DFT results

We ran r2SCAN meta-GGA on MgIrIn4 (space group Pmma, no. 51) and found that its magnitude of C_Q(Ir) is 72.2 MHz and its highest ν_NQR(Ir) is 38.6 MHz. When melilite-type Sm2Be2GeO7 is calculated with r2SCAN meta-GGA (remark: signs depend on the cell's orientation), the linear electro-optic coefficient r63 is -0.11 pm/V and the linear electro-optic coefficient r41 is -0.05 pm/V. We ran r2SCAN with HSE06 band edges on a tungsten substitutional on vanadium in Ba3V2O8 (space group R-3m, no. 166) (defect formation energy minimized over growth conditions) (remark: further charges may be stable) and found that its defect formation energy at the valence band maximum (q = 0) is 0.67 eV. When Ca2IrAu (space group P4/mmm) is calculated with r2SCAN meta-GGA, the electric field gradient V_zz at Ir is 13.6 ×10²¹ V/m² and the asymmetry parameter η of the Ir EFG tensor is 0.00.